Calculated properties

A Ga atom (bonded to 5 O; 2.96 Å from the defect) at an O vacancy (charge 0; the missing O was bonded to 2 In and 1 Ga; nearest metals Ga at 1.6 Å, In at 2.0 Å, In at 2.2 Å, Ga at 3.0 Å and In at 3.5 Å) in amorphous ternary oxide containing indium and gallium in a mole ratio of 3 to 1 was studied in r²SCAN (remark: such values missed their lab check; a learned potential made the glass), where its quadrupole coupling C_Q of ⁷¹Ga equals 11.9 MHz and its field-gradient asymmetry η equals 0.65.
Within transition-state theory on optB88-vdW//r2SCAN+rVV10, the reaction Hf(NMe2)4 → C8H23HfN4* + H* (by C-H scission; Hf(NMe2)4 = tetrakis(dimethylamido)hafnium) at a full inhibitor layer of butanal (bound by butanal → C4H7O* + ½ H2; 3.8 per nm²) on bare Ru(0001) (1.57 nm² cell, gas at 10 Pa) (remark: not checked against measurements; a product has no bond to the surface, and might desorb; with estimated vibrations) is found to have a log10 of the reverse rate constant in s⁻¹ (250 °C) of 7.9.
Within rev-vdW-DF2, SiN(CH3)2* dissociation to N(CH3)2* + Si* at the Si-terminated Mo5Si3(110) surface (remark: this method missed its lab check) is found to have an activation barrier from the adsorbed reactant of 1.08 eV.
SiH overlayer on tetragonal MoSi2(112) with Si termination (simulation cell of 1.24 nm² in the surface plane) was studied in optB88-vdW//rev-vdW-DF2 (remark: not checked against measurements; the surface itself rearranges), where its mean formation energy per adsorbate (13.7 per nm², against SiH4(g) and H2(g)) equals 0.05 eV.
Cl adatom on bcc Mo(100), one per surface cell (cell cross-section parallel to the surface: 159 Å²) was studied in LAK + Boltzmann transport (remark: the same calculation in r2SCAN missed its lab check; the bare face reconstructs in this cell), where its diffuseness 1 - p of electron scattering (share of drift momentum lost, 0 if specular) equals 0.681, its added resistivity times thickness per surface of a thick film equals 9.15 μΩ cm nm, its diffuse-scattering cross-section per defect equals 7.6 Å² and its rise in resistivity times thickness over the clean surface's, scaled to one defect per nm² equals 1.03 μΩ cm nm.
Within PBE0-D3(BJ)//ωB97X-D3(BJ), gaseous BCl2(OSiH3) (name: dichloro(siloxy)borane) (remark: not checked against measurements) is found to have a vertical ionization energy of 11.16 eV and an adiabatic ionization energy of 10.41 eV.
the reaction NH3* + Cl* → NH2* + HCl* on the Cu(111) surface was studied in harmonic transition-state theory on RPBE//rev-vdW-DF2, where its log10 of the forward rate constant in s⁻¹ (200 °C, per site at unit coverages) equals -1.1, its log10 of the forward rate constant in s⁻¹ (300 °C, per site at unit coverages) equals 1.4, its log10 of the forward rate constant in s⁻¹ (400 °C, per site at unit coverages) equals 3.1 and its log10 of the backward rate constant in s⁻¹ (300 °C, per site at unit coverages) equals 12.3.
Interstitial helium diffusion in wurtzite AlN [P63mc, no. 186] (path: the lowest for long-range travel along one line, charge 0) was studied in r²SCAN (remark: not checked against measurements), where its migration barrier equals 1.76 eV, its migration volume (positive if pressure raises the barrier) equals 2.0 Å³, its slope of the migration barrier with tensile biaxial strain in the (001) plane equals -132 meV/% and its slope of the migration barrier with tensile strain under uniaxial stress along [100] equals -47 meV/%.
Within PBEsol + Boltzmann transport with a constant mean free path, tetragonal Zr3Al2 [P42/mnm, no. 136] (relaxed using the r2SCAN functional) (remark: the same calculation in r2SCAN missed its lab check; so anisotropic that a polycrystal's value can lie far from the mean) is found to have an ordinary weak-field Hall coefficient at 295 K (negative if electron-like) (field along a) of 1.21 ×10⁻¹⁰ m³/C, an ordinary weak-field Hall coefficient at 295 K (negative if electron-like) (field along c) of 2.61 ×10⁻¹⁰ m³/C and an ordinary weak-field Hall coefficient at 295 K (negative if electron-like) (averaged over directions) of 1.68 ×10⁻¹⁰ m³/C.
Within harmonic transition-state theory on optB88-vdW//rev-vdW-DF2, the conversion of adsorbed Al(CH3)2 and adsorbed TaF5 into adsorbed Al(CH3)2F and adsorbed TaF4 on Al-terminated Al3Ta(110) (remark: the same calculation in rev-vdW-DF2 missed its lab check on barriers) is found to have a log10 of the forward rate constant in s⁻¹ (200 °C, per site at unit coverages) of 11.7, a log10 of the forward rate constant in s⁻¹ (300 °C, per site at unit coverages) of 11.8, a log10 of the forward rate constant in s⁻¹ (400 °C, per site at unit coverages) of 11.9 and a log10 of the backward rate constant in s⁻¹ (300 °C, per site at unit coverages) of 5.4.
the (010) 180° domain wall in orthorhombic Pca21 Hf0.75Zr0.25O2 (with the tetragonal pattern kept and the polar layers in register, cations ordered with one Zr in each 12-atom cell) was studied in r2SCAN+rVV10 (remark: not checked against measurements), where its wall energy equals 394.9 mJ/m², its barrier for the whole wall to move one step (with oxygen staying in its cation tetrahedron) equals 63.8 mJ/m², its field that removes the barrier for the whole wall to move at 0 K (with oxygen staying in its cation tetrahedron) equals 4.1 MV/cm, its change in polarization across the wall (with oxygen staying in its cation tetrahedron) equals 108.0 μC/cm² and its expansion across the wall equals 9 pm.
An In atom (bonded to 5 O at 2.09 to 2.25 Å) in amorphous InGaZnO4 (quenched structure 2, no defects) was studied in r²SCAN (remark: such values missed their lab check, which had only other elements; a learned potential made the glass), where its quadrupole coupling C_Q of ¹¹⁵In equals 304 MHz and its field-gradient asymmetry η equals 0.31.